At the MACE-MPA-0 (machine-learned potential) level, Mg₄Ir₃RhPt₄Zn₄ [No. 215] (remark: without LO-TO splitting) shows a top zone-centre optical mode of 317 cm^-1.

At the PET-OMat-S (machine-learned potential) level, Rh₇Cd [No. 225] (remark: without LO-TO splitting) shows a top zone-centre optical mode of 246 cm^-1.

According to SevenNet-0 (machine-learned potential), CdNi₅ [No. 65] (remark: without LO-TO splitting) has a top zone-centre optical mode of 262 cm^-1.

According to PET-OMat-S (machine-learned potential), La₄Ir₃Zn [No. 25] (remark: without LO-TO splitting) has a top zone-centre optical mode of 183 cm^-1.

According to EAM (force field), Co₄Pd₃Ni₃ [No. 156] (remark: without LO-TO splitting) has a top zone-centre optical mode of 301 cm^-1.

At the MACE-MPA-0 (machine-learned potential) level, Ga₃Al₅N₇As [No. 160] (remark: without LO-TO splitting) shows a top zone-centre optical mode of 789 cm^-1.

According to PBEsol, InAl₁₁O₁₇ [No. 194] (under biaxial strain of +1% in the (101̄0) plane) (remark: without LO-TO splitting) has a top zone-centre optical mode of 985 cm^-1.

At the PET-OMat-S (machine-learned potential) level, URhSi₅ [No. 123] (remark: without LO-TO splitting) shows a top zone-centre optical mode of 332 cm^-1.

At the rVV10 level, C₇H₆N₄S [No. 2] (at a pressure of 0.5 GPa) (remark: without LO-TO splitting) shows a top zone-centre optical mode of 3059 cm^-1.

At the HSE06 level, Hf₂Cu₂GeSiAs₂ [No. 115] (remark: without LO-TO splitting) shows a top zone-centre optical mode of 307 cm^-1.

At the rVV10 level, PbH₃BrClF [No. 62] (remark: without LO-TO splitting) shows a top zone-centre optical mode of 1820 cm^-1.

According to PET-OMat-S (machine-learned potential), Nb₃CrAl₂Ge₂ [No. 156] (remark: not the ground state; without LO-TO splitting) has a top zone-centre optical mode of 345 cm^-1.

According to PET-OMAD-S (machine-learned potential), RbNiO₆I [No. 149] (remark: without LO-TO splitting) has a top zone-centre optical mode of 662 cm^-1.

At the PBEsol level, Mg6TiO8 [Fm-3m] (+1% uniaxial strain along [001]) (remark: without LO-TO splitting) shows a top zone-centre optical mode of 648 cm^-1.

At the MACE-MPA-0 (machine-learned potential) level, Ag₄Ga₃ [No. 107] (remark: without LO-TO splitting) shows a top zone-centre optical mode of 135 cm^-1.

According to MACE-MPA-0 (machine-learned potential), NaTbTe₂ [No. 166] (remark: without LO-TO splitting) has a top zone-centre optical mode of 155 cm^-1.